First-principles data

Q: What does r2SCAN meta-GGA give for an O atom (bonded to 1 In and 2 Ga; 3.67 Å from the defect) at interstitial H (charge +1; as a hydroxyl; nearest metals Ga at 2.3 Å, Ga at 2.5 Å, Ga at 2.6 Å, Ga at 2.7 Å and Ga at 2.9 Å) in amorphous In-Ga oxide (In:Ga = 1:5) (remark: such values missed their lab check; a learned potential made the glass; the sign means little, as η is near 1)?
A: The ¹⁷O quadrupolar coupling constant C_Q is -5.66 MHz and the EFG tensor asymmetry is 0.99.

Task: estimate the r2SCAN meta-GGA result for calcium at the scandium position in ScAl (space group Pm-3m).
Answer: Bader charge on Ca 1.16 e, Ca site moment, m(Ca) 0 Bohr magnetons, V_rel 9.2 Å³, minimum Ca-Al distance 3.01 Å and minimum Ca-Sc distance 3.35 Å

Q: What does LAK on r²SCAN geometries give for a Ga atom (bonded to 4 O; 3.95 Å from the defect) at an O vacancy holding one H (charge +1; as H on metal; the missing O was bonded to 4 In; nearest metals In at 2.1 Å, In at 2.1 Å, In at 2.4 Å, In at 2.5 Å and Ga at 3.4 Å) in In-Ga-O in the amorphous phase (In:Ga at. ratio 2:1) (remark: such values missed their lab check; a learned potential made the glass)?
A: The quadrupole interaction constant C_Q of the ⁷¹Ga nucleus is -23.9 MHz.

Q: What does r²SCAN molecular dynamics give for the recoil ejection of TiCl3 from the surface of bare TiN(100) + 16.8 Cl/nm² (kick along the outward normal to the group TiCl3 as a whole, which has 3 Ti-Cl bonds to the surface and whose Ti lies 1.69 Å below the highest atom, 0.71 nm² cell at 0 K, one trajectory after a recoil of 2.662 eV) (remark: may be off, as the trajectory didn't conserve energy well)?
A: The normal translational energy of TiCl3 at t = 30.45 fs is 1.95 eV, the normal translational energy of TiCl3 at t = 66.94 fs is 0.96 eV, the normal translational energy of TiCl3 at t = 131.5 fs is 0.25 eV, the normal translational energy of TiCl3 at t = 235.36 fs is 0.19 eV and the normal translational energy of TiCl3 at t = 330.79 fs is 0.22 eV.

Q: What does HSE06 hybrid DFT give for substitutional gallium next to chromium at an interstitial site in Si (silicon) (charge 0, spin 5/2, about C3v symmetry, nucleus: Cr with 9 Si at 2.50 to 2.76 Å and 1 Ga at 2.51 Å, part of the defect and with the most spin) (remark: transition-metal guests' couplings missed their lab check; the orbital term is left out, and may be large)?
A: The smallest-magnitude principal value of the ⁵³Cr hyperfine tensor is 17.2 MHz, the intermediate-magnitude principal value of the ⁵³Cr hyperfine tensor is 17.7 MHz, the strongest principal component of the chromium-53 hyperfine interaction is 17.7 MHz and the core-electron part of the ⁵³Cr isotropic HFCC is 42.6 MHz.

Task: estimate the HSE06 hybrid DFT result for a Si atom (bonded to 4 O at 1.57 to 1.65 Å; 3.5 Å from the defect's centre; 0.9 Å into the amorphous SiO2 from the interface) at an O vacancy with 2 Al in place of Hf and Zr beside it (charge 0; 1.1 Å into the orthorhombic Hf0.5Zr0.5O2 from the interface) in a stack of orthorhombic-phase (100) Hf0.5Zr0.5O2 on top of a-SiO2 (remark: one small model of the interface; the alloy is an ordered stand-in).
Answer: IAO partial charge on Si in the ground state 1.78 e

Task: estimate the rev-vdW-DF2//r²SCAN+rVV10 result for the reaction O-Sb(NMe2)2* + H2O → O-Sb(NMe2)(OH)* + HNMe2 (co-reactant's ligand exchange; following O-H* + Sb(NMe2)3 → O-Sb(NMe2)2* + HNMe2; the grafted Sb is bonded to one O of the surface) on OH-terminated α-cristobalite SiO2(101), 4.9 single SiOH/nm² (1.63 nm² cell) (remark: not checked against measurements).
Answer: adsorption energy before reaction (negative if bound) -0.63 eV

Task: estimate the r²SCAN ΔSCF on r²SCAN+rVV10 geometries result for a surface Zr atom (bonded to 8 O; 1.9 Å below the adsorbate-free surface's top heavy atom) beside intact adsorbed Si(nPr)(OMe)3 on hydroxylated monoclinic ZrO2(-111), with 4.5 bridging OH per nm² (coverage 0.75 per nm²) (remark: its lab check passed, but had no case like this; a bond of the surface opens; less sure for a transition metal in a compound).
Answer: Zr 3d5/2 core-level shift with respect to the substrate line 0.21 eV, initial-state contribution to the substrate-referenced zirconium 3d5/2 binding-energy shift 0.17 eV and final-state relaxation term in BE(Zr 3d5/2) − BE(substrate Zr 3d5/2) 0.04 eV